Simulation summary

AlBiO2 in C2/m was studied in PBEsol, where its E_form equals -1.9 eV atom⁻¹.
orthorhombic VCs2I3F in #71 (+1% [010] uniaxial strain) was studied in PBEsol+DMFT, where its largest persistent d-electron local moment in the paramagnet equals 2.994 μ_B and its largest instantaneous d-electron local moment equals 3.041 μ_B.